Calculated properties

Q: What does DFT-r2SCAN give for orthorhombic Sr₄In₂Zn₆Sn₃Ge₅ (Fmm2) (+1.5% biaxial strain in the (001) plane, other dimensions held)?
A: The ⟨dNN⟩ is 2.802 Å, the shortest Zn–neighbor distance in the first coordination shell is 2.479 Å and the longest Zn bond length in the first coordination shell is 2.879 Å.

Task: estimate the DFT-r2SCAN result for a sheet of Ti4Se3Te5.
Answer: ⟨dNN⟩ 2.638 Å, vertical distance between the top and bottom atoms 3.542 Å, a 3.701 Å, lattice constant b 12.87 Å and average of the 6 shortest interatomic distances from the Ti site 2.695 Å

Q: What does rev-vdW-DF2 give for trigonal Mn₂NiO₈ (P3̄) (spins up-up-down)?
A: The ⟨dNN⟩ is 1.649 Å.

Task: estimate the DFT-HSE06 result for orthorhombic Pb₃Hg₂S₄Te (Imm2) (on the lattice of Cd3Hg2S4Te).
Answer: ⟨dNN⟩ 2.549 Å and average of the 4 shortest interatomic distances from the Pb site 2.706 Å

Q: What does DFT-HSE06 give for zircon-type scandium vanadate (I4₁/amd) (+3% biaxial strain in the (110) plane, other dimensions held)?
A: The ⟨dNN⟩ is 1.790 Å, the shortest O–neighbor distance in the first coordination shell is 1.710 Å and the longest O bond length in the first coordination shell is 1.710 Å.

Q: What does DFT-PBEsol give for tetragonal ordered Ga₀.₅Al₀.₅As (P4̄m2) (+1.8% shear strain between [100] and [001])?
A: The ⟨dNN⟩ is 2.445 Å, the shortest As–neighbor distance in the first coordination shell is 2.442 Å and the longest As bond length in the first coordination shell is 2.465 Å.

Q: What does DFT-r2SCAN give for a sheet of K2O (on the lattice of Tl2O)?
A: The ⟨dNN⟩ is 2.470 Å, the vertical distance between the top and bottom atoms is 2.803 Å and the average of the 3 shortest interatomic distances from the K site is 2.470 Å.

Task: estimate the DFT-r2SCAN result for Lu3NbO7 (Cmcm) (on the lattice of La3NbO7).
Answer: ⟨dNN⟩ 2.153 Å and average Lu-site bond length (first coordination sphere) 2.496 Å

Task: estimate the DFT-r2SCAN result for tetragonal dimanganese boride (I4/mcm) (+3% biaxial strain in the (001) plane, other dimensions held).
Answer: ⟨dNN⟩ 2.145 Å, shortest Mn–neighbor distance in the first coordination shell 2.200 Å and longest Mn bond length in the first coordination shell 2.759 Å

Task: estimate the r2SCAN+D3(BJ) result for tetragonal Na₂La₂SbCl₅ (I4/mmm) (on the lattice of Na2La2AsCl5).
Answer: ⟨dNN⟩ 2.849 Å and average of the 6 shortest interatomic distances from the Sb site 3.062 Å

Q: What does DFT-r2SCAN give for trigonal NiAgPd₂In₂ (P3m1) (+2% biaxial strain in the (11-20) plane, other dimensions held)?
A: The ⟨dNN⟩ is 2.714 Å, the shortest Ag–neighbor distance in the first coordination shell is 2.782 Å and the longest Ag bond length in the first coordination shell is 3.217 Å.

Q: What does DFT-PBEsol give for orthorhombic Cd₂SnSeTe₂ (Immm) (on the lattice of Pb2SnSeTe2)?
A: The ⟨dNN⟩ is 3.087 Å and the average of the 6 shortest interatomic distances from the Cd site is 3.127 Å.

Q: What does DFT-PBEsol give for orthorhombic strontium molybdate(IV) (+1.5% uniaxial strain along [001], other dimensions held)?
A: The ⟨dNN⟩ is 2.142 Å, the shortest Mo–neighbor distance in the first coordination shell is 1.976 Å and the longest Mo bond length in the first coordination shell is 1.990 Å.

Q: What does DFT-r2SCAN give for tetragonal LuB₂C₂ (P4/mbm) (+3% shear strain between [110] and [001])?
A: The ⟨dNN⟩ is 1.729 Å, the shortest Lu–neighbor distance in the first coordination shell is 2.595 Å and the longest Lu bond length in the first coordination shell is 2.726 Å.

Task: estimate the DFT-r2SCAN result for tetragonal Tl₂GaAl₂N₅ (I4̄m2) (on the lattice of In2GaAl2N5).
Answer: ⟨dNN⟩ 1.979 Å and average of the 4 shortest interatomic distances from the Tl site 2.186 Å

Q: What does DFT-r2SCAN give for tetragonal SnTiO₃ (I4/m) (on the lattice of PbTiO3)?
A: The ⟨dNN⟩ is 1.900 Å and the average of the 5 shortest interatomic distances from the Sn site is 2.426 Å.

Q: What does DFT-r2SCAN give for monoclinic Cu₂SiSe₃ (Cc) (-2.4% biaxial strain in the (010) plane, other dimensions held)?
A: The ⟨dNN⟩ is 2.294 Å, the shortest Cu–neighbor distance in the first coordination shell is 2.349 Å and the longest Cu bond length in the first coordination shell is 2.403 Å.

Q: What does DFT-r2SCAN give for Lu2NiIrAl4 (Amm2) (+3% biaxial strain in the (010) plane, other dimensions held)?
A: The ⟨dNN⟩ is 2.592 Å, the shortest Ni–neighbor distance in the first coordination shell is 2.481 Å and the longest Ni bond length in the first coordination shell is 3.057 Å.

Q: What does r2SCAN+D3(BJ) give for TiSe2 (R-3m) (+2.4% biaxial strain in the (0001) plane, other dimensions held)?
A: The ⟨dNN⟩ is 2.568 Å, the shortest Se–neighbor distance in the first coordination shell is 2.568 Å and the longest Se bond length in the first coordination shell is 2.568 Å.

Q: What does r2SCAN+rVV10 give for monoclinic PdTeO₃ (P2₁/m) (+2% biaxial strain in the (001) plane, other dimensions held)?
A: The ⟨dNN⟩ is 1.927 Å, the shortest Te–neighbor distance in the first coordination shell is 1.886 Å and the longest Te bond length in the first coordination shell is 1.960 Å.

Task: estimate the DFT-PBEsol result for monoclinic Pb₅S₆ (C2/m) (on the lattice of Sn5S6).
Answer: ⟨dNN⟩ 2.784 Å and average of the 6 shortest interatomic distances from the Pb site 2.807 Å

Task: estimate the DFT-r2SCAN result for hexagonal Ta₄GaGeC₂ (P6̄m2) (on the lattice of V4GaGeC2).
Answer: ⟨dNN⟩ 2.205 Å and average of the 3 shortest interatomic distances from the Ta site 2.088 Å

Task: estimate the DFT-HSE06 result for Ba2Sc3GaO8 (P3) (on the lattice of Ba2Al3GaO8).
Answer: ⟨dNN⟩ 1.971 Å and average of the 4 shortest interatomic distances from the Sc site 1.901 Å

Task: estimate the DFT-r2SCAN result for rhombohedral Cd₃SnSe₂Te₂ (R3m) (on the lattice of Pb3SnSe2Te2).
Answer: ⟨dNN⟩ 2.804 Å and average of the 6 shortest interatomic distances from the Cd site 3.208 Å